tetraindium tritelluride (In4Te3) (space group Pnnm, no. 58), electrons; r²SCAN + spin-orbit coupling (remark: The undoped crystal's own electrons and holes change the coefficient by 10 μV/K or more up to 10¹⁸ per cm³ at 600 K and up to 10¹⁹ at 900 K, and the second set's often at heavier doping and lower temperature too. Those values hang on the gap, and on giving electrons and holes the same relaxation time. r2SCAN usually makes a gap too narrow. HSE06 gives these bands a gap of 0.44 eV); Seebeck coefficient (1e+18 cm⁻³ doping, 300 K): -298 μV K⁻¹; Seebeck coefficient (1e+19 cm⁻³ doping, 300 K): -137 μV K⁻¹; Seebeck coefficient (1e+20 cm⁻³ doping, 300 K): -98 μV K⁻¹; Seebeck coefficient (1e+21 cm⁻³ doping, 300 K): -30 μV K⁻¹
RbLaF4 (space group Pnma); r²SCAN; one-dimensional rms displacement of Rb atoms at 0 K: 0.049 Å; one-dimensional rms displacement of La atoms at 0 K: 0.034 Å; one-dimensional rms displacement of F atoms at 0 K: 0.065 Å
SrAg2SiSe4 (space group I222, no. 23); r²SCAN + spin-orbit coupling (remark: The undoped crystal's own electrons and holes change the coefficient by 10 μV/K or more up to 10¹⁸ per cm³ at 900 K, and the second set's often at heavier doping and lower temperature too. Those values hang on the gap, and on giving electrons and holes the same relaxation time. r2SCAN usually makes a gap too narrow. HSE06 gives these bands a gap of 0.97 eV); 300 K intrinsic carrier concentration: 1.3e+14 per cm³; 600 K intrinsic carrier concentration: 6.8e+16 per cm³; 900 K intrinsic carrier concentration: 7.5e+17 per cm³
Nb5Ga13 (space group Cmmm, no. 65), electrons; r²SCAN + spin-orbit coupling (remark: The undoped crystal's own electrons and holes change the coefficient by 10 μV/K or more up to 10²¹ per cm³ at 300 K, up to 10²¹ at 600 K and up to 10²¹ at 900 K, and the second set's often at heavier doping and lower temperature too. Those values, of which some even have their sign reversed, hang on the overlap, and on giving electrons and holes the same relaxation time. HSE06 gives these bands no gap); Seebeck coefficient (1e+18 cm⁻³ doping, 900 K): 32 μV K⁻¹; Seebeck coefficient (1e+19 cm⁻³ doping, 900 K): 32 μV K⁻¹; Seebeck coefficient (1e+20 cm⁻³ doping, 900 K): 33 μV K⁻¹; Seebeck coefficient (1e+21 cm⁻³ doping, 900 K): 34 μV K⁻¹